DFT results

| compound | case | theory | remark | result |
|---|---|---|---|---|
| the transition state for diffusion of F into the Ru/Si-terminated CsCl-type RuSi(110) surface | the most weakly bound atom of an adsorbed layer of 5.5 F atoms/nm² (4 per cell), with the others left on the surface, between its most stable site on the surface and that 2.15 to 4.3 Å deep | rev-vdW-DF2 | the saddle leads to a state with a displaced host atom; the saddle leads to a state with another adatom moved | height h of F above the top atoms of the bare surface -0.99 Å; F–Si nearest-neighbour distance 1.95 Å; F–Ru nearest-neighbour distance 2.23 Å; d(F–F) to the nearest other atom of the adlayer 3.08 Å; net charge on fluorine (Bader partitioning) -0.83 e |
| saddle point for F diffusing into stepped Mo(321) | the most weakly bound atom of an adsorbed layer of 10.8 F atoms/nm² (6 per cell), with the others left on the surface, between its most stable site up to 2.15 Å deep and that 2.15 to 4.3 Å deep | rev-vdW-DF2 | - | height h of F above the top atoms of the bare surface -3.41 Å; F–Mo nearest-neighbour distance 1.97 Å; d(F–F) to the nearest other atom of the adlayer 4.04 Å; net charge on fluorine (Bader partitioning) -0.82 e |
| transition state for diffusion of F into the Si-terminated hexagonal MoSi2(10-11) surface | the most weakly bound atom of an adsorbed layer of 5.6 F atoms/nm² (4 per cell), with the others left on the surface, between its most stable site on the surface and that up to 2.15 Å deep | rev-vdW-DF2 | the saddle leads to a state with another adatom moved | height h of F above the top atoms of the bare surface -2.11 Å; F–Si nearest-neighbour distance 1.74 Å; F–Mo nearest-neighbour distance 2.05 Å; d(F–F) to the nearest other atom of the adlayer 4.01 Å; net charge on fluorine (Bader partitioning) -0.96 e |
| subsurface F interstitial in Cu(100) | the most weakly bound atom of an adsorbed layer of 5.1 F atoms/nm² (3 per cell), with the others left on the surface, most stable site 2.15 to 4.3 Å deep | rev-vdW-DF2 | metastable, as a structure with another adatom moved lies lower | height h of F above the top atoms of the bare surface -2.36 Å; F–Cu nearest-neighbour distance 2.01 Å; d(F–F) to the nearest other atom of the adlayer 5.70 Å; net charge on fluorine (Bader partitioning) -0.74 e |